Simulation summary

## InAuCuBi [P3m1], neutral In-on-Bi antisite, 36-atom cell
vdW-DF3-opt1 results
density of states N(E) averaged over approximately E$_{F}$ ± 0.4 eV: 0.379 states/eV per atom

## PdRh2S4 [I41/amd], neutral Rh vacancy, 28-atom cell
HSE06 results
density of states N(E) averaged over approximately E$_{F}$ ± 0.4 eV: 0.406 states/eV per atom

## Ti3W3Al2C4 [P3m1]
MVS results
density of states N(E) averaged over approximately E$_{F}$ ± 0.4 eV: 0.424 states/eV per atom

## Au$_{12}$Ag$_{3}$Al [P4/mmm], Hg$_{Au}$ center (site 2 of 5), 1 out of 24
r²SCAN results
density of states N(E) averaged over approximately E$_{F}$ ± 0.4 eV: 0.280 states/eV per atom

## Au4In10Bi [P-1]
LDA results
density of states N(E) averaged over approximately E$_{F}$ ± 0.4 eV: 0.370 states/eV per atom

## Ca$_{3}$Cu$_{2}$Al$_{7}$ [C2/m]
HSE06 results
density of states N(E) averaged over approximately E$_{F}$ ± 0.4 eV: 0.310 states/eV per atom

## Ta16V2N9 [Cm], far pair
BEEF-vdW results
density of states N(E) averaged over approximately E$_{F}$ ± 0.4 eV: 0.422 states/eV per atom

## CaNb$_{3}$O$_{6}$ [Immm]
HSE06 results
density of states N(E) averaged over approximately E$_{F}$ ± 0.4 eV: 0.209 states/eV per atom